Simulation summary

half-Heusler NbIrGe [F-43m] (element: Ge) was studied in PBEsol, harmonic, where its lowest zone-centre optic phonon wavenumber calculated with PBEsol (negative when imaginary) equals 200 cm-1, its highest Γ-point phonon frequency without LO-TO splitting (PBEsol) equals 221 cm-1, its min ω_ph(q) over cell-doubling q (PBEsol, < 0 if imaginary) equals 98 cm-1, its PBEsol minimum phonon frequency ω_min (negative if imaginary, otherwise set to 0) equals 0 cm-1, its highest phonon frequency calculated with PBEsol equals 270 cm-1 and its average phonon frequency (PBEsol) equals 184 cm-1.

BeLi6Si2 [P-6m2] was studied in PBEsol, harmonic, where its lowest zone-centre optic phonon wavenumber calculated with PBEsol (negative when imaginary) equals -58 cm-1, its highest Γ-point phonon frequency without LO-TO splitting (PBEsol) equals 490 cm-1, its min ω_ph(q) over cell-doubling q (PBEsol, < 0 if imaginary) equals 84 cm-1, its PBEsol minimum phonon frequency ω_min (negative if imaginary, otherwise set to 0) equals -58 cm-1 and its highest phonon frequency calculated with PBEsol equals 530 cm-1.

LaCF [C2/m] was studied in PBEsol, harmonic, where its lowest zone-centre optic phonon wavenumber calculated with PBEsol (negative when imaginary) equals 86 cm-1, its highest Γ-point phonon frequency without LO-TO splitting (PBEsol) equals 1463 cm-1, its min ω_ph(q) over cell-doubling q (PBEsol, < 0 if imaginary) equals 49 cm-1, its PBEsol minimum phonon frequency ω_min (negative if imaginary, otherwise set to 0) equals 0 cm-1, its highest phonon frequency calculated with PBEsol equals 1463 cm-1 and its average phonon frequency (PBEsol) equals 299 cm-1.

Within PBEsol, harmonic, NaSnP [R3m] (element: Na) is found to have a lowest zone-centre optic phonon wavenumber calculated with PBEsol (negative when imaginary) of 93 cm-1, a highest Γ-point phonon frequency without LO-TO splitting (PBEsol) of 310 cm-1, a min ω_ph(q) over cell-doubling q (PBEsol, < 0 if imaginary) of 33 cm-1, a PBEsol minimum phonon frequency ω_min (negative if imaginary, otherwise set to 0) of 0 cm-1, a highest phonon frequency calculated with PBEsol of 321 cm-1 and an average phonon frequency (PBEsol) of 161 cm-1.

Within PBEsol, harmonic, PdSnS [P213] is found to have a lowest zone-centre optic phonon wavenumber calculated with PBEsol (negative when imaginary) of 82 cm-1, a highest Γ-point phonon frequency without LO-TO splitting (PBEsol) of 290 cm-1, a min ω_ph(q) over cell-doubling q (PBEsol, < 0 if imaginary) of 58 cm-1, a PBEsol minimum phonon frequency ω_min (negative if imaginary, otherwise set to 0) of 0 cm-1, a highest phonon frequency calculated with PBEsol of 296 cm-1 and an average phonon frequency (PBEsol) of 183 cm-1.